Computed values

According to r2SCAN+U, Cl₃LiV (No. 12) has an average Li Bader charge of 0.90 e, an average V Bader charge of 1.46 e and an average Cl Bader charge of -0.79 e.
According to DFT (r2SCAN), CoRh₂Sb (No. 139) has an average Rh Bader charge of -0.48 e, an average Co Bader charge of 0.41 e and an average Sb Bader charge of 0.56 e.
According to DFT (r2SCAN), Cd₂F₈GaNa (No. 65) has an average Na Bader charge of 0.91 e, an average Cd Bader charge of 1.53 e, an average Ga Bader charge of 2.21 e and an average F Bader charge of -0.77 e.
According to DFT (r2SCAN), Ca2TiPt4Ga3 (P-4m2) has an average Ca Bader charge of 1.44 e, an average Ti Bader charge of 1.45 e, an average Pt Bader charge of -1.35 e and an average Ga Bader charge of 0.36 e.
According to r2SCAN+rVV10, C22H34Cu2I2O4S4 (C2/m) has an average Cu Bader charge of 0.41 e, an average H Bader charge of 0.05 e, an average C Bader charge of 0.14 e, an average O Bader charge of -1.13 e, an average S Bader charge of -0.04 e and an average I Bader charge of -0.51 e.
At the DFT (r2SCAN) level, Ag₅Zn (No. 155) shows an average Ag Bader charge of -0.06 e and an average Zn Bader charge of 0.32 e.
At the DFT (r2SCAN) level, Ca₃La₂N₆Pu (No. 12) shows an average Ca Bader charge of 1.46 e, an average La Bader charge of 1.81 e, an average Pu Bader charge of 2.14 e and an average N Bader charge of -1.69 e.
According to DFT (r2SCAN), BaCaLa₂Pt (No. 123) has an average Ba Bader charge of 0.58 e, an average Ca Bader charge of 1.21 e, an average La Bader charge of 0.41 e and an average Pt Bader charge of -2.62 e.
At the DFT (r2SCAN) level, HfTa5W6 (Immm) shows an average Hf Bader charge of 1.22 e, an average Ta Bader charge of 0.67 e and an average W Bader charge of -0.76 e.
At the DFT (r2SCAN) level, S₃Sc₂Zr (No. 194) shows an average Sc Bader charge of 1.61 e, an average Zr Bader charge of 1.53 e and an average S Bader charge of -1.58 e.
At the r2SCAN+rVV10 level, Bi₂Ga₃In₂ (No. 12) shows an average In Bader charge of 0.24 e, an average Ga Bader charge of -0.06 e and an average Bi Bader charge of -0.15 e.
At the DFT (r2SCAN) level, Sr3Al8 (Immm) shows an average Sr Bader charge of 1.33 e and an average Al Bader charge of -0.50 e.
At the r2SCAN+rVV10 level, BrEu₂P (No. 166) shows an average Eu Bader charge of 1.39 e, an average P Bader charge of -1.90 e and an average Br Bader charge of -0.87 e.
According to DFT (r2SCAN), O₂RbSc (No. 194) has an average Rb Bader charge of 0.80 e, an average Sc Bader charge of 2.07 e and an average O Bader charge of -1.44 e.
According to DFT (r2SCAN), CaCu2Zn10 (Fmmm) has an average Ca Bader charge of 1.35 e, an average Cu Bader charge of -0.28 e and an average Zn Bader charge of -0.08 e.
At the DFT (r2SCAN) level, AcCsO₃Pd (No. 12) shows an average Cs Bader charge of 0.81 e, an average Pd Bader charge of 0.73 e, an average Ac Bader charge of 2.22 e and an average O Bader charge of -1.25 e.
At the r2SCAN+rVV10 level, C₉H₇FO₄ (No. 2) shows an average C Bader charge of 0.48 e, an average H Bader charge of 0.18 e, an average O Bader charge of -1.21 e and an average F Bader charge of -0.69 e.
At the r2SCAN+rVV10 level, Ba2InBiP (P21/m) shows an average Ba Bader charge of 1.30 e, an average In Bader charge of -0.03 e, an average Bi Bader charge of -1.02 e and an average P Bader charge of -1.55 e.
According to DFT (r2SCAN), TaMnCoRu (F-43m) has an average Ta Bader charge of 1.21 e, an average Mn Bader charge of 0.58 e, an average Co Bader charge of -0.53 e and an average Ru Bader charge of -1.26 e.
At the r2SCAN+rVV10 level, SbSc₅Te₅ (No. 12) shows an average Sc Bader charge of 1.60 e, an average Sb Bader charge of -1.69 e and an average Te Bader charge of -1.27 e.
According to r2SCAN+rVV10, AsCuSe₂ (No. 62) has an average Cu Bader charge of 0.43 e, an average As Bader charge of 0.55 e and an average Se Bader charge of -0.49 e.
At the DFT (r2SCAN) level, CPtRuY₂ (No. 123) shows an average Y Bader charge of 1.81 e, an average Ru Bader charge of -0.30 e, an average Pt Bader charge of -1.75 e and an average C Bader charge of -1.57 e.
At the DFT (r2SCAN) level, PdPt₇ (No. 225) shows an average Pd Bader charge of 0.19 e and an average Pt Bader charge of -0.03 e.
According to r2SCAN+rVV10, BaCa₅Te₆ (No. 12) has an average Ba Bader charge of 1.37 e, an average Ca Bader charge of 1.49 e and an average Te Bader charge of -1.47 e.
According to r2SCAN+U+rVV10, Na2Mn3Br6Cl2 (R-3m) has an average Na Bader charge of 0.88 e, an average Mn Bader charge of 1.40 e, an average Br Bader charge of -0.74 e and an average Cl Bader charge of -0.75 e.
According to DFT (r2SCAN), C₃PTi₄ (No. 166) has an average Ti Bader charge of 1.72 e, an average C Bader charge of -1.87 e and an average P Bader charge of -1.28 e.
At the DFT (r2SCAN) level, ordered SrMg₀.₅Zn₃.₅ (No. 115) shows an average Sr Bader charge of 1.36 e, an average Mg Bader charge of 1.35 e and an average Zn Bader charge of -0.58 e.
At the DFT (r2SCAN) level, SrCa3Ag (Cm) shows an average Sr Bader charge of 1.02 e, an average Ca Bader charge of 0.61 e and an average Ag Bader charge of -2.82 e.
According to DFT (r2SCAN), IrO₆Sr₃ (No. 14) has an average Sr Bader charge of 1.61 e, an average Ir Bader charge of 2.30 e and an average O Bader charge of -1.19 e.
At the r2SCAN+rVV10 level, C₈H₁₂CuN₄O₆V₂ (No. 14) shows an average Cu Bader charge of 1.19 e, an average V Bader charge of 2.24 e, an average C Bader charge of 0.54 e, an average O Bader charge of -1.01 e, an average N Bader charge of -1.32 e and an average H Bader charge of 0.11 e.
At the r2SCAN+rVV10 level, La₂PSn (No. 63) shows an average La Bader charge of 1.50 e, an average Sn Bader charge of -1.18 e and an average P Bader charge of -1.82 e.
According to r2SCAN+rVV10, C15H22O3 (P1) has an average C Bader charge of 0.09 e, an average H Bader charge of 0.10 e and an average O Bader charge of -1.21 e.